Computed values

orthorhombic SrDy2S4 (Pnma, #62) / DFT (r2SCAN) / formation energy: -2.46 eV per atom